Simulation summary

Q: What does HSE06 give for a (100) slab of orthorhombic V5Sn intermetallic in No. 65 (slab thickness = 4.3 Å) (remark: doubtful: it includes the strain energy of another functional's geometry)?
A: The γ_surf is 2.2 J m⁻².

Q: What does r2SCAN+rVV10 give for a neutral vacancy on the aluminum sublattice (3-fold site) in trigonal CoAl3 intermetallic in No. 164 (Al-rich limit, 36-atom supercell)?
A: The defect formation energy is 1.5 eV.

Task: estimate the HSE06 result for Ge substituting for P (site 4 of 5) in In5GaP5As in P3m1 (1 in 20) (remark: doubtful).
Answer: net magnetic moment of the simulation cell (spin only) 0.000 μB and highest spin moment of any atom 0.000 μB

Q: What does HSE06 give for a neutral vacancy on the aluminum sublattice (site 1 of 8) in monoclinic Al8P2As3Sb3 in No. 8 (simulation box of 32 atoms)?
A: The computed largest gap near E_F is 0.676 eV and the computed energy of the lowest unoccupied state relative to the highest occupied state is 0.000 eV.

Task: estimate the BLYP result for platinum incorporated on the rhodium sublattice (site 2 of 2) in orthorhombic NbRh intermetallic in No. 51 (1/12 substitution).
Answer: density of states within about 0.4 eV of the Fermi energy 0.884 states/eV per atom

Q: What does TM give for Pb substituting for Li in Li2H6PtO6 in P-3 (1 in 6)?
A: The net magnetic moment of the simulation cell (spin only) is 0.996 μB and the highest spin moment of any atom is 0.182 μB.

Q: What does PBEsol+D3 give for a sheet of LiCN4H2O in P-1 (2 layers)?
A: The electron affinity is 1.2 eV.

Q: What does PBEsol give for the (100) surface of Co5Ag3 in Imm2 (5.3 Å film)?
A: The electron work function is 4.4 eV.

Task: estimate the PET-OMat-S (machine-learned potential) result for a (100) slab of orthorhombic Rh5Ge2Si in No. 55 (slab thickness = 8.1 Å).
Answer: γ_surf 1.6 J m⁻²

Task: estimate the vdW-DF2 result for a (010) slab of orthorhombic TaIr5 intermetallic in No. 65 (slab thickness = 5.8 Å).
Answer: electron work function 5.4 eV

Task: estimate the r2SCAN result for a neutral vacancy on the arsenic sublattice (next to 4 Ga) in monoclinic Ga5AlAs2Sb4 in No. 8 (pure-element reservoirs, 36-atom supercell) (remark: doubtful: a label or description may not fit the structure that was computed).
Answer: defect formation energy 2.9 eV

Task: estimate the HSE06 result for a (101) slab of tetragonal Ti4TaAl5 intermetallic in No. 123 (slab thickness = 8.3 Å).
Answer: electron work function 3.7 eV

Q: What does HSE06 give for a (11-20) slab of hexagonal AuInBi intermetallic in No. 186 (slab thickness = 4.5 Å)?
A: The density of states within about 0.2 eV of the Fermi energy is 0.606 states/eV per atom.

Q: What does PBEsol give for Ni6Ga8Al in R-3?
A: The E_form is -0.5 eV/atom.

Task: estimate the HSE06 result for a neutral vacancy on the rhodium sublattice (site 4 of 4) in tetragonal Ti2Rh9Cu intermetallic in No. 123 (pure-element reservoirs, 48-atom supercell) (remark: doubtful: it includes the strain energy of another functional's geometry).
Answer: defect formation energy 2.2 eV

Task: estimate the SCAN+rVV10 result for niobium incorporated on the germanium sublattice in rutile germanium dioxide in No. 136 (1/8 substitution) (remark: doubtful: it includes the strain energy of another functional's geometry).
Answer: substitution energy E_sub -2.1 eV

Q: What does r2SCAN give for rhodium incorporated on the osmium sublattice in rhombohedral lithium osmium hydride (Li4OsH6) in No. 167 (1/4 substitution)?
A: The average bond length at the dopant site (6 nearest neighbors) is 1.696 angstrom.

Task: estimate the HSE06 result for a neutral Te-on-Sn antisite in La4SnPTe2 in P2/m (32-atom cell).
Answer: density of states within about 0.4 eV of the Fermi energy 0.335 states/eV per atom

Task: estimate the PET-OMat-S (machine-learned potential) result for a (110) slab of orthorhombic MoPt2 intermetallic in No. 71 (slab thickness = 11.3 Å).
Answer: γ_surf 1.9 J m⁻²

Task: estimate the r2SCAN result for the (0001) surface of IrRh3Cu3 in P63/m (6.5 Å film).
Answer: ⟨d_NN⟩ 2.564 angstrom, height difference between the highest and lowest nuclei in the film 4.312 angstrom and minimum nearest-neighbour distance 2.522 angstrom

Q: What does r2SCAN+rVV10 give for barium incorporated on the lanthanum sublattice in La3Fe5O12 garnet (1/12 substitution)?
A: The net magnetic moment of the simulation cell (spin only) is 99 μB and the highest spin moment of any atom is 4.114 μB.

Task: estimate the HSEsol result for a (11-20) slab of hexagonal Hf4C2AsSe in No. 187 (slab thickness = 8.5 Å).
Answer: electron work function 3.8 eV

Task: estimate the HSE06 result for a (100) slab of monoclinic indium manganese fluoride (InMnF3) in No. 12 (slab thickness = 21.6 Å) (remark: not the ground state).
Answer: ⟨d_NN⟩ 2.099 angstrom, height difference between the highest and lowest nuclei in the film 20.03 angstrom and minimum nearest-neighbour distance 1.984 angstrom

Task: estimate the AM05 result for monoclinic ZrMnIn3 intermetallic in No. 10 (remark: not the ground state).
Answer: total magnetic moment per atom 0.7 Bohr magnetons per atom

Task: estimate the PBEsol result for the (100) surface of MgSnN2 in Pna21 (11.8 Å film).
Answer: valence band maximum below the vacuum level 4.8 eV

Task: estimate the HSE06 result for a neutral vacancy on the tin sublattice (9-fold site) in tetragonal SrPdSn3 intermetallic in No. 107 (pure-element reservoirs, 25-atom supercell) (remark: doubtful: it includes the strain energy of another functional's geometry).
Answer: defect formation energy 1.2 eV

Q: What does r2SCAN give for a (10-10) slab of rhombohedral Y4Ag2ZnAl intermetallic in No. 166 (slab thickness = 7.3 Å)?
A: The electron work function is 3.3 eV.

Task: estimate the r2SCAN result for oxygen incorporated on the phosphorus sublattice in tetragonal strontium palladium phosphide (SrPdP) in No. 109 (1/10 substitution).
Answer: lattice constant a 4.241 angstrom, length of lattice vector c 14.45 angstrom, average bond length at the dopant site (3 nearest neighbors) 2.337 angstrom and volume change per atom -0.113 %

Task: estimate the r2SCAN result for K2TeSe3 in P21/c.
Answer: E_form -0.8 eV/atom

Task: estimate the PET-OMat-S (machine-learned potential) result for orthorhombic Sc2Ag2Al intermetallic in No. 65.
Answer: E_form -0.3 eV/atom

Q: What does MACE-MPA-0 (machine-learned potential) give for Cu8GaSi2 in Immm?
A: The Hill-averaged shear modulus G_H is 39.38 GPa, the isotropic Young's modulus in the Voigt–Reuss–Hill (VRH) scheme is 106.8 GPa, the ω_max(Γ) of the simulation cell is 334.6 cm^-1, the Poisson's ratio (Voigt–Reuss–Hill average) is 0.356, the longitudinal wave velocity of the polycrystalline aggregate is 4.847 km/s and the aggregate shear-wave velocity V_S is 2.290 km/s.

Task: estimate the PBEsol result for a (110) slab of orthorhombic titanium gallium oxide (Ti3GaO) in No. 63 (slab thickness = 8.9 Å).
Answer: electron work function 3.6 eV